First-principles data

Task: estimate the PBEsol result for Fe4N (tetrairon mononitride) in Pm-3m (remark: doubtful).
Answer: magnetic moment per atom 1.58 μ_B/atom
Experiment gives it a saturation moment per atom of 1.8 μB (γ', 0 K).